{"compound": "α-cristobalite SiO2(101) with 4.9 single silanols per nm²", "system": "reaction O-Mn(EtCp)* + H2O + H2O → O-Mn(OH)* + EtCpH + H2O (co-reactant's ligand exchange; following O-H* + Mn(EtCp)2 → O-Mn(EtCp)* + EtCpH; the grafted Mn is bonded to one O and one OH of the surface), 1.63 nm² cell", "method": "HSE06-D3(BJ)//r2SCAN+rVV10", "remark": "not checked against measurements", "joint adsorption energy of the two molecules in the pre-reaction state, bound if negative [eV]": -1.67, "E_rxn (separated products vs. separated reactants) [eV]": 0.32, "energy of the adsorbed products relative to the separated reactants, before desorption [eV]": -1.50, "energy required to desorb both gaseous products [eV]": 1.82}
{"compound": "β-Si₃N₄ (0001) slab with 6.0 surface NH₂ and 6.0 surface NH per square nanometer", "system": "etch step (*N)2(*NH)SiF + HF(g) + NH3(g) → (*N)2SiF2···*NH2 + NH3(g) (HF adding across the Si-N back bond (to *NH), with NH3 as the proton's relay), surface area of 1.50 nm² per cell", "method": "HSE06-D3(BJ)//r2SCAN+rVV10", "remark": "not checked against measurements", "ΔE_co-ads of the two molecules prior to reaction (negative means binding) [eV]": -1.22, "reaction energy at infinite separation of both reactants and products [eV]": 0.22, "ΔE from separated reactants to adsorbed products, prior to desorption [eV]": -0.22, "desorption energy of the volatile product [eV]": 0.45}